Within ωB97M-V/SMD//B3LYP-D4, the first transition state in the aqueous cleavage of the Si-F bond of Si(OH)2F-F by water (helped by HF) (3 further explicit waters, etchant at 1 mol/L, associative path; at this point: Si-O forms and H transfer) is found to have a Wiberg bond index of the Si–F bond to the leaving group of 0.59, an IAO atomic charge at the Si centre of 2.03 e, an IAO charge q(F) of the leaving atom of -0.61 e and a WBI(Si–O, forming) of 0.14.

The etch step (*Si)3SiBr + Br2(g) → (*Si)2SiBr2 + *SiBr (Br2 breaking the Si-Si back bond) on H-covered Si(111) with one adatom bound to each topmost Si (periodic slab with a lateral area of 1.15 nm²) was studied in transition-state theory on r2SCAN+rVV10 (remark: this method missed its lab check on barriers; a lower path may exist), where its log10 of the elementary-step rate per free surface site in s⁻¹ from the gas at p = 1 Torr and T = 25 °C equals -17.2, its log10 of the elementary-step rate per free surface site in s⁻¹ from the gas at p = 1 Torr and T = 250 °C equals -9.0, its log10 of the elementary-step rate per free surface site in s⁻¹ from the gas at p = 1 Torr and T = 600 °C equals -4.5, its log10 k (k in s⁻¹, reaction from the adsorbed state, 25 °C) equals -11.0, its log10 k (k in s⁻¹, reaction from the adsorbed state, 250 °C) equals -1.1 and its log10 k (k in s⁻¹, reaction from the adsorbed state, 600 °C) equals 4.2.

An In atom (with a share of the trapped electrons; neighbours O at 2.21, 2.25, 2.26 and 2.28 Å; nearest metal In at 2.83 Å; 1.59 Å from the defect) at an O vacancy holding one H (charge -1; as H on metal; the missing O was bonded to 3 In and 1 Ga; nearest metals In at 1.6 Å, In at 1.8 Å, In at 2.2 Å, Zn at 3.5 Å and Ga at 3.6 Å) in amorphous InGaZnO$_4$ was studied in DFT-r2SCAN (remark: not checked against measurements; a learned potential made the glass; metals trap two of the electrons, and in HSE06 such forms are almost never as stable as charge +1; without the cell's charged background, about 0.2 eV higher per unit of positive charge; with the core hole its sign may differ), where its initial-state ΔBE(In 1s) vs. the In mean in the defect-free film equals 0.49 eV and its In 1s binding energy shift in the initial-state approximation, relative to the same atom without the defect equals 0.52 eV.

amorphous HfO2 with 6.7 OH per nm², after replacing 0.8 OH per nm² by Cl (1.20 nm² cell) was studied in HSE06//r2SCAN+rVV10 (remark: one patch of a glass that a learned potential made), where its E$_{VBM}$ − E$_{vac}$ for the upper half of the slab equals -7.00 eV and its E$_{CBM}$ − E$_{vac}$ for the slab's top half equals -1.60 eV.

A substitutional In impurity at the Sb site (InSb) in orthorhombic antimony triselenide (Wyckoff position 4c, coordinated by 5 Se at an average distance of 2.84 Å) was studied in DFT-HSE06, where its nearest-neighbor In-Se distance (charge state 0) equals 2.58 Å, its Δr(In) from the lattice site, q = 0 equals 0.44 Å, its nearest-neighbor In-Se distance (charge state -2) equals 2.95 Å and its Δr(In) from the lattice site, q = -2 equals 0.48 Å.

SiCl$_3$F(ads) on Mo$_5$Si$_3$(110) with Si termination was studied in detailed balance with unit sticking on optB88-vdW//rev-vdW-DF2 (remark: the same calculation in rev-vdW-DF2 missed its lab check on binding energies), where its lg(k$_{des}$/s⁻¹) at T = 200 °C equals 11.4, its lg(k$_{des}$/s⁻¹) at T = 300 °C equals 12.2 and its lg(k$_{des}$/s⁻¹) at T = 400 °C equals 12.6.

one additional O atom incorporated in an amorphous Ta$_4$N matrix (mean of per-cell values, not corrected for tunneling) was studied in r2SCAN + harmonic transition-state theory (remark: not checked against measurements; a most stable site has a host atom moved to another place, and a lower one may have been missed; for H in metallic glasses such barriers are mostly above the measured ones; a learned potential made the glass; may be off by several orders of magnitude), where its log₁₀ D (D in m²/s) at 25 °C equals -41.3, its log₁₀ D (D in m²/s) at 100 °C equals -34.3 and its log₁₀ D (D in m²/s) at 400 °C equals -22.0.

Within r2SCAN ΔSCF on r2SCAN+rVV10 geometries, a surface Si atom (bonded to Si and 2 Ge, and to Si of the adsorbate; 0.1 Å below the adsorbate-free surface's top heavy atom) beside the adsorbed product of the step Si-H* + SiH2Cl2 → Si-SiH2Cl* + HCl on H-terminated Si$_{0.5}$Ge$_{0.5}$(100)-(2×1) (one H per dimer atom) (adsorbed at an areal density of 0.82/nm²) (remark: its lab check passed, but had no case like this; one random arrangement of the alloy; the product may have lower forms) is found to have an E$_B$(Si 2p3/2) (adsorbate-free surface E$_{vac}$ = 0, calibrated to one experimental line) of 103.98 eV, a Si 2p3/2 CLS relative to the substrate component of 0.03 eV, an initial-state contribution to the substrate-referenced silicon 2p3/2 binding-energy shift of -0.09 eV and a Si 2p3/2 final-state shift vs. the substrate line of 0.12 eV.